First-principles data

Calculations on MgMoN2 in P63/mmc (+2.4% biaxial strain in the (11-20) plane, other dimensions held) with SCAN yield an energy relative to the unstrained structure of 21.26 meV per atom and a mean in-plane stress (negative in compression) of 14.11 GPa.
With r2SCAN meta-GGA, we obtain for Cu3VS3Se in No. 160 (uniaxially strained by +1.5% along [11-20], zero transverse strain) an energy relative to the unstrained structure of 1.078 meV per atom and a uniaxial stress (tension positive) of 1.135 GPa.
With PET-OMat-S+D3(BJ) (machine-learned potential), we obtain for Be2SnGeP4 in No. 82 (under biaxial strain of -1.5% in the (001) plane, other dimensions fixed) an energy relative to the unstrained structure of 4.918 meV per atom and a mean in-plane stress (negative in compression) of -2.993 GPa.
Calculations on Gd3ScO in No. 221 (-2.4% biaxial strain parallel to (001)) with MACE-MPA-0 (machine-learned potential) (remark: not the ground state) yield an energy relative to the unstrained structure of 10.79 meV per atom and a mean in-plane stress (negative in compression) of -3.203 GPa.
With vdW-DF3-opt2, we obtain for hexagonal zinc sulfide (under +4.5% shear between [1-100] and [0001]) an energy relative to the unstrained structure of 3.348 meV per atom and a σ_shear of 1.209 GPa.
Calculations on InAlO3 in No. 160 (+1% [11-20] uniaxial strain) with r2SCAN meta-GGA yield an energy relative to the unstrained structure of 0.687 meV per atom and a uniaxial stress (tension positive) of 2.142 GPa.
Calculations on beta-mercury sulfide in No. 216 (-0.5% [001] uniaxial strain) with DFT (PBEsol) yield an energy relative to the unstrained structure of 0.028 meV per atom and a uniaxial stress (tension positive) of -0.101 GPa.
Calculations on Sr2SSe in No. 123 (-0.75% biaxial strain parallel to (110)) with DFT (PBEsol) yield an energy relative to the unstrained structure of 1.353 meV per atom and a mean in-plane stress (negative in compression) of -0.992 GPa.
Calculations on Ag2B2TeS2Se in No. 5 (under biaxial strain of +3.6% in the (001) plane, other dimensions fixed) with r2SCAN meta-GGA yield an energy relative to the unstrained structure of 22.66 meV per atom and a mean in-plane stress (negative in compression) of 5.035 GPa.
Calculations on MgAg2SiTe4 in No. 121 (-3% biaxial strain parallel to (100)) with r2SCAN meta-GGA yield an energy relative to the unstrained structure of 7.740 meV per atom and a mean in-plane stress (negative in compression) of -1.332 GPa.
With r2SCAN+D3(BJ)-ATM, we obtain for cubic boron arsenide (+1.5% [001] uniaxial strain) an energy relative to the unstrained structure of 2.542 meV per atom and a uniaxial stress (tension positive) of 4.021 GPa.
With rVV10, we obtain for rock-salt PbSe in Fm-3m (+1% biaxial strain in the (110) plane, other dimensions held) an energy relative to the unstrained structure of 2.126 meV per atom and a mean in-plane stress (negative in compression) of 1.094 GPa.
With PET-MAD-S 1.6 (machine-learned potential), we obtain for BaSrF2 in R-3m (+3% biaxial strain in the (0001) plane) an energy relative to the unstrained structure of 11.01 meV per atom and a mean in-plane stress (negative in compression) of 1.970 GPa.
Calculations on PbTe in P63/mmc (+1.2% biaxial strain in the (11-20) plane) with revTPSS yield an energy relative to the unstrained structure of 1.844 meV per atom and a mean in-plane stress (negative in compression) of 0.725 GPa.
Calculations on ε-iron monosilicide in No. 198 (+1% biaxial strain parallel to (001)) with DFT (PBEsol) yield an energy relative to the unstrained structure of 2.938 meV per atom and a mean in-plane stress (negative in compression) of 4.438 GPa.
Calculations on MgTl2SiSe4 in No. 121 (+2% biaxial strain parallel to (001)) with r2SCAN meta-GGA yield an energy relative to the unstrained structure of 3.717 meV per atom and a mean in-plane stress (negative in compression) of 1.060 GPa.
Calculations on LiIrSe2 in R-3m (-1.5% biaxial strain in the (11-20) plane) with WC yield an energy relative to the unstrained structure of 3.172 meV per atom and a mean in-plane stress (negative in compression) of -1.764 GPa.
Calculations on Cd8S6SeTe in R3m (-2% uniaxial strain along [0001]) with DFT (PBEsol) yield an energy relative to the unstrained structure of 2.114 meV per atom and a uniaxial stress (tension positive) of -1.283 GPa.
Calculations on Rb2Ga2SiGe in No. 187 (+1% biaxial strain parallel to (0001)) with MACE-MPA-0 (machine-learned potential) yield an energy relative to the unstrained structure of 1.856 meV per atom and a mean in-plane stress (negative in compression) of 0.963 GPa.
With DFT (PBEsol), we obtain for GaAl3PAs3 in No. 8 (-0.5% biaxial strain parallel to (010)) an energy relative to the unstrained structure of 0.539 meV per atom and a mean in-plane stress (negative in compression) of -0.781 GPa.
Calculations on Ba2SrH3O3Br3 in No. 146 (+1% [11-20] uniaxial strain) with SevenNet-l3i5 (machine-learned potential) yield an energy relative to the unstrained structure of 0.225 meV per atom and a uniaxial stress (tension positive) of 0.330 GPa.
Calculations on rhombohedral BaBiO3 in R-3 (+0.75% biaxial strain in the (11-20) plane) with r2SCAN meta-GGA (remark: doubtful: the cells may differ in a second way, such as a distortion that only some of them made, so their differences needn't come from the stated change) yield an energy relative to the unstrained structure of -0.540 meV per atom.
With SCAN, we obtain for NaLiAg2HfS4 in No. 111 (+1% biaxial strain parallel to (001)) an energy relative to the unstrained structure of 1.119 meV per atom and a mean in-plane stress (negative in compression) of 0.754 GPa.
With WC, we obtain for MgCd5S6 in No. 8 (under biaxial strain of -3.6% in the (010) plane, other dimensions fixed) an energy relative to the unstrained structure of 29.08 meV per atom and a mean in-plane stress (negative in compression) of -5.603 GPa.
Calculations on BaSrCdAs2 in No. 36 (-3% biaxial strain parallel to (001)) with r2SCAN meta-GGA yield an energy relative to the unstrained structure of 16.04 meV per atom and a mean in-plane stress (negative in compression) of -2.870 GPa.
With DFT-LDA, we obtain for InN in F-43m (+1% uniaxial strain along [110]) an energy relative to the unstrained structure of 0.635 meV per atom and a uniaxial stress (tension positive) of 1.473 GPa.
Calculations on Na2SiSeO6 in No. 146 (+2.25% biaxial strain parallel to (11-20)) with PET-OMat-S (machine-learned potential) yield an energy relative to the unstrained structure of 6.111 meV per atom and a mean in-plane stress (negative in compression) of 3.810 GPa.
With MACE-MPA-0 (machine-learned potential), we obtain for B2 PdIn (+2.25% [111] uniaxial strain) an energy relative to the unstrained structure of 2.748 meV per atom and a uniaxial stress (tension positive) of 2.060 GPa.
With r2SCAN meta-GGA, we obtain for LiSb3O4Cl2 in No. 38 (+2% biaxial strain parallel to (100)) an energy relative to the unstrained structure of 5.485 meV per atom and a mean in-plane stress (negative in compression) of 2.508 GPa.
Calculations on GaAl5P5As in No. 8 (-1% biaxial strain parallel to (001)) with r2SCAN meta-GGA yield an energy relative to the unstrained structure of 2.477 meV per atom and a mean in-plane stress (negative in compression) of -1.917 GPa.
With CHGNet 0.3.0 (machine-learned potential), we obtain for MnAlF5 in No. 71 (under biaxial strain of +2.4% in the (100) plane, other dimensions fixed) an energy relative to the unstrained structure of 8.784 meV per atom and a mean in-plane stress (negative in compression) of 4.486 GPa.
Calculations on Be2ZnHgS4 in P-42m (+0.5% biaxial strain in the (001) plane) with PET-OMAD-S (machine-learned potential) yield an energy relative to the unstrained structure of 0.303 meV per atom and a mean in-plane stress (negative in compression) of 0.518 GPa.